crystal; space group; method; superconducting gap Δ [meV]; superconducting gap spread [%]; London penetration depth λL [nm]; coherence length [nm]; electronic heat capacity coefficient renormalised by electron-phonon coupling [mJ/(K² mol of formula units)]; total density of states at EF (spin up + spin down) [per eV per atom]
Ta4Nb4Ru; No. 139; PBEsol with spin–orbit coupling; 0.44; 37; 45; 140; 33; 0.96